Computed values

Q: What does GGA-PBEsol give for Ag<sub>2</sub>In<sub>4</sub>Sn in I4mm?
A: The V/N is 22.8 Å³/atom.

Q: What does PBE+U give for Cs<sub>2</sub>RbCrO<sub>3</sub> in P2<sub>1</sub>/c?
A: The V/N is 23.5 Å³/atom.